Simulation summary

compound; space group; case; theory; remark; relative energy vs. R-3 ordering [meV/atom]
rhombohedral InGaO3; R3; ordered R3 structure with 88% unlike-atom pairs; PW91; doubtful: it includes the strain energy of another functional's geometry; 17.78
GaAlO3; R32; R32 order with 75% unlike pairs; DFT (PBEsol); -; 7.086